First-principles data

r2SCAN run on KIOF4 (P4/n, tetragonal) finished: E_f = -1.87 eV atom⁻¹
r2SCAN+U+rVV10 run on CsTiCl4 (Amm2) finished: E_f = -2.03 eV atom⁻¹
r2SCAN+rVV10 run on PbHgF4 (I41/amd, tetragonal) (remark: without LO-TO splitting) finished: ω_max(Γ) = 354 cm-1
r2SCAN run on La2CrReO8 (P-1, triclinic) finished: density ρ = 6.94 g/cm3, E_hull (compound itself excluded from the hull) = 123 meV/atom, cohesive energy per atom = 6.14 eV atom⁻¹
PBE run on Y2Ni3Al4Si6 (I4/mmm) finished: mean atomic volume = 16.1 A^3/atom
r2SCAN run on BaTa2O6 (barium metatantalate) (Fm-3m, cubic) finished: mean atomic volume = 14.1 A^3/atom
PBE run on SrCuBi (P63/mmc, hexagonal) finished: E_f = -0.54 eV atom⁻¹
RPBE against the same mixture run on half-Heusler YNiBi (F-43m, cubic), compare: mixture finished: RPBE energy relative to the mixture of competing phases = -65 meV/atom
r2SCAN+rVV10 run on Fe2S (Pnma, orthorhombic) finished: maximum on-site magnetic moment = 3.10 Bohr magnetons, magnetization = 1.84 T, Fermi-level spin polarization magnitude = 99 %, magnetic energy difference ΔE = E_other − EFM (lowest-energy other order) = 34 meV per magnetic atom
r2SCAN run on LaPt (P63/mmc, hexagonal) finished: density ρ = 10.42 g/cm3, cohesive energy per atom = 6.02 eV atom⁻¹, N(EF) = 0.575 per eV per atom
r2SCAN run on EuBi3 (Pm-3m, cubic) finished: maximum on-site magnetic moment = 6.90 Bohr magnetons, magnetization = 0.00 T, Fermi-level spin polarization magnitude = 0.0 %, magnetic energy difference ΔE = E_other − EFM (lowest-energy other order) = -15 meV per magnetic atom
HSE06 run on Li2AuAs (P63/mmc, hexagonal) finished: calculated bandgap = 0.00 eV
r2SCAN run on GdRhC2 (Amm2, orthorhombic) finished: net magnetic moment μ = 1.75 Bohr magnetons per atom
r2SCAN run on LaAgAu (C2/m, monoclinic) finished: B0 = 73 GPa
r2SCAN+U run on Li5V3O8 (C2/m) finished: E_f = -2.45 eV atom⁻¹
rev-vdW-DF2 run on Lu2SbSe3I3 (Cm, monoclinic) finished: mean atomic volume = 33.8 A^3/atom